Simulation summary

| crystal | space group | system | theory | ²⁷Al quadrupolar coupling constant [MHz] | spin density integrated over the atom's Voronoi cell [electrons] |
|---|---|---|---|---|---|
| wurtzite AlN | P63mc | B on Al's site next to B on Al's site, charge +1, spin 1/2, about C1 symmetry, nucleus: Al with 4 N at 1.87 to 1.94 Å, 1.94 Å from the atom with the most spin | PBEsol on HSE06 geometries | 5.06 | 0.002 |